Computed values

According to hybrid DFT (HSE06), monoclinic Ca₂AgCuS₄ (C2/m, #12) has a calculated E_g^dir of 1.126 eV, an arithmetic mean of the Voigt and Reuss shear moduli of 25.71 GPa, a Hill-averaged Young's modulus of 66.53 GPa, a VRH Poisson's ratio of 0.294, a v_L (polycrystal) of 4.867 km s⁻¹ and a transverse elastic wave velocity in the polycrystal of 2.630 km s⁻¹.
At the hybrid DFT (HSE06) level, orthorhombic Ga₃AlPAs₃ (Pmm2, #25) shows a calculated E_g^dir of 1.897 eV.
According to vdW-DF3-opt2, trigonal Ca₂MgS₃ (P3̄m1, #164) has a calculated E_g^dir of 3.286 eV.
According to GW (G₀W₀@HSE06), monoclinic Sn₂PtS₄Se₂ (C2/m, #12) (ε_biax = +1% in the (100) plane, all other strains zero) has a calculated E_g^dir of 2.184 eV.